Computed values

Crystal & Case & Theory & Remark & Apparent activation energy relative to the gas-phase reactant [eV] \\
\hline
the reaction RuO2* → RuO* + O* on Ru(0001) precovered with 3.9 CO per nm² & 1.02 nm² cell & optB88-vdW//rev-vdW-DF2 & the same calculation in rev-vdW-DF2 missed its lab check on clean surfaces' barriers; any barrier to entering the layer is left out & -4.26 \\
scission of surface-bound SiI$_3$CH$_3$ into surface-bound CH$_3$ and SiI$_3$ on Mo(110) & - & r2SCAN+rVV10//rev-vdW-DF2 & the same calculation in rev-vdW-DF2 missed its lab check; it probably has a faster way to split; only an estimate, as no saddle converged; a reactant or product has no intact minimum & -1.22 \\